Simulation summary

When the Al-Al pair (Al_Si–Al_Si) in 4H-silicon carbide [#186] (4H polytype, charge -1, spin 1/2, on the hexagonal site of Si and the hexagonal site of Si, about Cs symmetry, nucleus: Si with 4 C at 1.85 to 1.90 Å, 3.57 Å from the atom with the most spin, mean of 4 alike) is calculated with DD-PBE0 on HSE06 geometries (remark: the isotropic part lacks core polarization), the ²⁹Si Fermi contact term is 8.57 MHz and the axial component b of the ²⁹Si hyperfine tensor (A∥ = a + 2b) is 0.13 MHz.